{"formula": "gaseous Pd(allyl)⁻", "case": "singlet, rearranged, anion of: (allyl)palladium", "xc": "B2GP-PLYP-D3(BJ)//ωB97X-D3(BJ)", "electronic energy difference (triplet minus singlet) [eV]": 0.75}
{"formula": "gas-phase dissociation InH(OMe) → InH + OCH3", "xc": "CCSD(T)//ωB97X-D3(BJ)", "remark": "not checked against measurements", "bond dissociation energy at 0 K [eV]": 1.82}
{"formula": "single gas-phase pair of neutral Pd and Cd atoms", "case": "lowest-energy state found, classical scattering from the repulsive branch, as a function of c.m. collision energy", "xc": "scalar-relativistic LDA", "remark": "not checked against measurements", "momentum-transport cross section for collisions at 100 eV [Å²]": 5.20, "momentum-transport cross section for collisions at 300 eV [Å²]": 3.35, "momentum-transport cross section for collisions at 1000 eV [Å²]": 1.88, "momentum-transport cross section for collisions at 3000 eV [Å²]": 1.04}
{"formula": "a-Al2O3 on a-InGaZn4O7", "case": "O vacancy with added 2 H (charge +2; 1.2 Å into the amorphous Al2O3 from the interface; nearest its centre are H at 1.5 Å, Al at 1.9 Å and O at 2.0 Å) in a stack", "xc": "PBEsol on HSE06 geometries", "remark": "atoms' shifts narrowly missed their lab check; one small model of the interface; includes a wider rearrangement of the stack", "initial-state shift in the 2p binding energy of one aluminum atom caused by the defect centered 2.3 Å away [eV]": 0.43, "initial-state shift in the 2p binding energy of one zinc atom caused by the defect centered 2.7 Å away [eV]": 0.88, "initial-state shift in the 1s binding energy of one oxygen atom caused by the defect centered 2.8 Å away [eV]": 0.40, "initial-state shift in the 2p binding energy of one zinc atom caused by the defect centered 2.9 Å away [eV]": 1.20, "initial-state shift in the 2p binding energy of one aluminum atom caused by the defect centered 2.9 Å away [eV]": 0.93, "initial-state shift in the 1s binding energy of one oxygen atom caused by the defect centered 3.1 Å away [eV]": 0.91}
{"formula": "free-standing Hf0.5Zr0.5O2 slab (parent phase: polar orthorhombic Pca21, orientation: (111), cation layers: 2)", "case": "c as the polar axis, Hf layers alternating with Zr layers, 45 Å² surface cell with 4 H2O added to each side and 1 H⁺ removed from the positive side and placed on the negative side", "xc": "PBEsol on r²SCAN+rVV10 geometries", "remark": "not checked against measurements; some molecules are loosely bound and turn easily; sensitive to the arrangement of H", "vacuum level step across the film (positive-polarization side minus negative-polarization side) [eV]": 0.98}
{"formula": "hydroxylated w-ZnO(0001) with a bridging OH coverage of 5.6 nm⁻²", "case": "Zn atom (in C2H5O3Zn; bonded to O, and to 2 O of the surface) of the adsorbed product of the step O-ZnEt* + O3 → O-Zn(OOOEt)* (earlier: ZnEt2 binds at O-H and loses Et as C2H6), adsorbed at a surface density of 0.92 × 10¹⁴ per cm²", "xc": "r²SCAN on r²SCAN+rVV10 geometries", "remark": "the slab has an unscreened polarization field; the product may have lower forms", "ground-state partial charge on Zn from Bader analysis [e]": 1.23, "final-state partial charge on Zn from Bader analysis, including the charge of the core hole [e]": 1.77, "ΔN_Bader of the adsorbate (core-hole state minus ground state, overestimates charge transfer)": 0.29}
{"formula": "free-standing HfO2 slab (parent phase: polar orthorhombic Pca21, orientation: (011), cation layers: 8)", "case": "polar axis: c, adsorbed H2O: 2 per face, cell area: 37 Å²", "xc": "r²SCAN+rVV10", "remark": "not checked against measurements", "⟨d(M–OH)⟩ for μ_2-OH on the P− face [Å]": 2.17, "average Bader charge of OH coordinated to 2 cations on the negatively polarized surface [e]": -0.71, "average length of the bond from H2O to its 1 coordinating metal ion at the negative polar termination [Å]": 2.23, "mean Bader charge of H2O ligands bound to 1 cation on the face at the negative end of the polarization [e]": 0.03}
{"formula": "gaseous GaH3⁻", "case": "doublet, anion of: gallium trihydride", "xc": "ωB97X-D3(BJ)", "energy of zero-point vibrations [eV]": 0.452}
{"formula": "hydroxylated monoclinic ZrO2(-111), with 4.5 bridging OH per nm², carrying the product of O-H* + RuCp2 → O-Ru(C5H5)* + CpH", "case": "reaction Ru(C5H5)* + H2 → RuH* + CpH, lateral cell area: 1.33 nm²", "xc": "rev-vdW-DF2//r²SCAN+rVV10", "remark": "not checked against measurements; a lower path may exist; the precursor's own reaction is doubtful", "activation energy from the adsorbed state [eV]": 2.14, "ETS − E(separated reactants) [eV]": 2.09}
{"formula": "the gas-phase reaction Sc(tBu)3 → ScH(tBu)2 + Me2C=CH2", "xc": "ωB97M(2)//PBE0-D3(BJ)", "remark": "not checked against measurements", "ΔH(298 K) of reaction [kJ/mol]": 92.7}
{"formula": "2×1-reconstructed clean Si(001) surface at +3.0% biaxial in-plane strain", "case": "reaction Ge (adatom) + Si (top layer) → Ge (top layer) + Si (adatom) (an adatom's exchange into the top layer), 2.51 nm² slab cell", "xc": "transition-state theory on r²SCAN+rVV10", "remark": "not checked against measurements; a bare dimer is flat rather than buckled in some state; on this stretched face a flat dimer may be lower", "lg(k/s⁻¹), path start → TS, at 400 °C": 2.8, "lg(k/s⁻¹), path start → TS, at 600 °C": 5.2, "lg(k/s⁻¹), path start → TS, at 800 °C": 6.7, "lg(k/s⁻¹), path start → TS, at 1000 °C": 7.7}
{"formula": "amorphous Si3N4 with surface densities of 4.3 NH2 and 4.3 NH per nm²", "case": "reaction RuO4 → RuO4* (in which the surface's Si-N bond parts) at a full inhibitor layer of benzenethiol (bound by PhSH + NH2* → C6H5S* + NH3; 3.4 per nm²), less one molecule per cell,, A = 1.16 nm², P = 10 Pa", "xc": "transition-state theory on r²SCAN+rVV10", "remark": "not checked against measurements; a higher saddle may lie on the way; from a constrained structure, not a true saddle; its edge-sharing tetrahedra may be unusually reactive; one patch of a glass that a learned potential made; other bonds change too; the product can fall back, so it assumes a further step that takes 1 s; the slab has a lower form; with estimated vibrations", "lg(r_net / s⁻¹) per site, competing pathways excluded, T = 150 °C": -25.1, "lg(r_net / s⁻¹) per site, competing pathways excluded, T = 250 °C": -20.1, "lg(r_net / s⁻¹) per site, competing pathways excluded, T = 350 °C": -17.5}
{"formula": "otherwise H-saturated Si(110) surface", "case": "band of the wag of NH2 bonded to Si (mixed with the motion of the slab's own bonds; one mode per cell) at the reacting site after the step NH3(g) → NH2* + H* (at two bonded surface atoms (bare Si and bare Si)), lateral cell size 1.3 nm²", "xc": "r²SCAN+rVV10", "remark": "the product may have lower forms", "relative weight of the specified vibration in the band [%]": 66}
{"formula": "cleavage of adsorbed SiFI into adsorbed SiI and one F adatom on the Si-terminated (021) face of TiSi2 in the C49 structure (lattice constants ordered a < c < b)", "xc": "RPBE//rev-vdW-DF2", "forward barrier Ea,fwd, referenced to the adsorbed reactant [eV]": 0.78}
{"formula": "Mo(NMe2)4 adsorbed on bare α-MoO3(010)", "case": "0.77 intact molecules per nm²", "xc": "r²SCAN+rVV10", "remark": "not checked against measurements; electrons probably enter the slab's conduction band, so it's sensitive to the cell and method", "E_ads (negative for stable adsorption) [eV]": -2.83}
{"formula": "D8m pentatungsten trisilicide", "xc": "r²SCAN + SOC + Boltzmann transport", "remark": "the same calculation in r2SCAN missed its lab check; the mean free path is too short for Boltzmann transport to be reliable", "a-axis phonon-limited resistivity at 673 K [micro-ohm cm]": 136, "phonon-limited electrical resistivity along c at 673 K [micro-ohm cm]": 184, "ρph,avg at 673 K (average over directions) [micro-ohm cm]": 149}